{"compound": "MgInCrO4", "space_group": "#74", "method": "r2SCAN meta-GGA", "formation energy [eV per atom]": -2.3}
{"compound": "Sr4Mn3O10", "space_group": "#64", "method": "r2SCAN+U", "formation energy [eV per atom]": -2.6}
{"compound": "CuIn3Se5", "space_group": "#1", "method": "r2SCAN+rVV10", "formation energy [eV per atom]": -0.6}
{"compound": "ZrMo2O8", "space_group": "#12", "method": "r2SCAN+D4", "formation energy [eV per atom]": -2.6}
{"compound": "LaPt3As", "space_group": "P4/nmm", "method": "r2SCAN+rVV10", "formation energy [eV per atom]": -1.0}
{"compound": "BiI3-type VBr3", "method": "optB88-vdW", "formation energy [eV per atom]": -0.9, "experiment": "formation enthalpy = -446 kJ/mol (298.15 K)"}
{"compound": "CeCo2Zn", "space_group": "#194", "method": "r2SCAN meta-GGA", "formation energy [eV per atom]": -0.1}
{"compound": "KPr2Te3", "space_group": "#164", "method": "r2SCAN+rVV10", "formation energy [eV per atom]": -1.7}